{"formula": "SiC (carborundum)", "sg": "F-43m, no. 216", "case": "coherent (111) twin boundary, rotational twin, free-hole concentration 10×10²⁰ cm⁻³", "xc": "LDA on r2SCAN geometries", "remark": "not checked against measurements", "fault energy per unit area [mJ/m²]": -15.6}
{"formula": "CdS (cadmium(II) sulfide)", "sg": "P6₃mc, no. 186", "case": "(11-20) inversion domain boundary with the IDB* structure", "xc": "HSE06 on r2SCAN geometries", "remark": "not checked against measurements", "fault energy per unit area [mJ/m²]": 110}
{"formula": "CdTe (cadmium(II) telluride)", "sg": "F-43m, no. 216", "case": "coherent (111) twin boundary, rotational twin, free-hole concentration 2×10²⁰ cm⁻³", "xc": "PBEsol on r2SCAN geometries", "remark": "not checked against measurements", "fault energy per unit area [mJ/m²]": 6.0}
{"formula": "GaP", "sg": "F-43m", "case": "intrinsic stacking fault on (111), with 2×10²⁰ free holes per cm³", "xc": "PBEsol on r2SCAN geometries", "remark": "not checked against measurements", "fault energy per unit area [mJ/m²]": 37.6}
{"formula": "GaN (gallium(III) nitride)", "sg": "P6₃mc, no. 186", "case": "four-layer cubic inclusion on (0001), both interfaces combined", "xc": "HSE06 on r2SCAN geometries", "remark": "not checked against measurements", "fault energy per unit area [mJ/m²]": 144}
{"formula": "C (carbon)", "sg": "Fd-3m, no. 227", "case": "(111) intrinsic stacking fault, p-type, carrier concentration 2×10²⁰ cm⁻³", "xc": "LDA on r2SCAN geometries", "remark": "not checked against measurements", "fault energy per unit area [mJ/m²]": 267}
{"formula": "AlAs (aluminium arsenide)", "sg": "F-43m, no. 216", "case": "coherent (111) twin boundary, rotational twin, free-hole concentration 2×10²⁰ cm⁻³", "xc": "PBEsol on r2SCAN geometries", "remark": "not checked against measurements", "fault energy per unit area [mJ/m²]": 6.7}
{"formula": "InAs (indium(III) arsenide)", "sg": "F-43m, no. 216", "case": "coherent (111) twin boundary, rotational twin, out-of-plane strain of −3%, with the work done against the resulting stress, held constant, included", "xc": "r2SCAN", "remark": "not checked against measurements", "fault energy per unit area [mJ/m²]": 18.9}
{"formula": "AlSb", "sg": "F-43m", "case": "antiphase boundary on (110), with 10×10²⁰ free holes per cm³", "xc": "r2SCAN", "remark": "not checked against measurements", "fault energy per unit area [mJ/m²]": 378}
{"formula": "Al", "sg": "Fm-3m", "case": "coherent twin boundary on (111), under 2% compressive biaxial strain in the plane", "xc": "LDA on r2SCAN geometries", "remark": "not checked against measurements", "fault energy per unit area [mJ/m²]": 53.7}
{"formula": "CdSe (cadmium(II) selenide)", "sg": "F-43m, no. 216", "case": "hexagonal stacking band of 4 layers on (111), both interfaces combined", "xc": "r2SCAN", "remark": "not checked against measurements", "fault energy per unit area [mJ/m²]": -2.1, "unrelaxed fault energy [mJ/m²]": -2.1}
{"formula": "Cu3Pd", "sg": "Pm-3m", "case": "complex stacking fault on (111), with a shift of 1/6[11-2]", "xc": "r2SCAN", "remark": "this method missed its lab check", "fault energy per unit area [mJ/m²]": 116}
{"formula": "GaSb (gallium(III) antimonide)", "sg": "F-43m, no. 216", "case": "(110) APB", "xc": "HSE06 on r2SCAN geometries", "remark": "not checked against measurements", "fault energy per unit area [mJ/m²]": 213}
{"formula": "the intrinsic stacking fault on (111) in a random zinc-blende CdTe0.667Se0.333 alloy", "case": "without segregation", "xc": "PBEsol on r2SCAN geometries", "remark": "the same calculation in r2SCAN missed its lab check", "stacking fault energy [mJ/m²]": 8.9}
{"formula": "intrinsic stacking fault (ISF) on (111) in random fcc Cu₀.₉₁₇Pd₀.₀₈₃", "case": "no segregation", "xc": "RPBE on r2SCAN geometries", "remark": "the same calculation in r2SCAN missed its lab check", "stacking fault energy [mJ/m²]": 50.2}
{"formula": "AlN", "sg": "P63mc", "case": "I2 stacking fault on (0001), under 2% compressive biaxial strain in the plane", "xc": "PBEsol on r2SCAN geometries", "remark": "not checked against measurements", "fault energy per unit area [mJ/m²]": 140}
{"formula": "Ru (ruthenium metal)", "sg": "P6₃/mmc, no. 194", "case": "(0001) intrinsic stacking fault with ...ABABCBCB... stacking", "xc": "RPBE on r2SCAN geometries", "remark": "not checked against measurements", "fault energy per unit area [mJ/m²]": 311}
{"formula": "ZnSe (zinc(II) selenide)", "sg": "F-43m, no. 216", "case": "coherent (111) twin boundary, rotational twin, free-hole concentration 2×10²⁰ cm⁻³", "xc": "PBEsol on r2SCAN geometries", "remark": "not checked against measurements", "fault energy per unit area [mJ/m²]": 9.6}
{"formula": "InP", "sg": "F-43m", "case": "coherent twin boundary on (111), a rotation twin, with 2×10²⁰ free holes per cm³", "xc": "LDA on r2SCAN geometries", "remark": "not checked against measurements", "fault energy per unit area [mJ/m²]": 10.5}
{"formula": "TiAl (titanium monoaluminide)", "sg": "P4/mmm, no. 123", "case": "(100) APB, R = 1/2[011]", "xc": "RPBE on r2SCAN geometries", "remark": "the same calculation in r2SCAN missed its lab check", "fault energy per unit area [mJ/m²]": 304}
{"formula": "the intrinsic stacking fault on (111) in a random fcc Ag0.5Au0.5 alloy", "case": "without segregation", "xc": "r2SCAN", "remark": "this method missed its lab check", "stacking fault energy [mJ/m²]": 26.7}
{"formula": "NbSi2", "sg": "P6222", "case": "stacking fault on (0001), with a shift of 1/6[2-1-10]", "xc": "LDA on r2SCAN geometries", "remark": "the same calculation in r2SCAN missed its lab check", "fault energy per unit area [mJ/m²]": 417}
{"formula": "W", "sg": "Im-3m", "case": "coherent twin boundary on (112), under 2% tensile biaxial strain in the plane", "xc": "r2SCAN", "remark": "not checked against measurements", "fault energy per unit area [mJ/m²]": 864}
{"formula": "the intrinsic stacking fault on (111) in a random diamond-cubic Si0.167Ge0.833 alloy", "case": "without segregation", "xc": "HSE06 on r2SCAN geometries", "remark": "the same calculation in r2SCAN missed its lab check", "stacking fault energy [mJ/m²]": 63.7}